First-principles data

Crystal & Symmetry & Case & Method & Result \\
\hline
ordered In₀.₅Ga₀.₅Se & R3m & two-dimensional crystal, 2 layers thick & PBE+D3(BJ) & cleavage energy 0.3 J m⁻² \\
B11 AgZr(001) surface & P4/nmm & 6.5 Å slab & PBEsol & workfunction 4.0 eV \\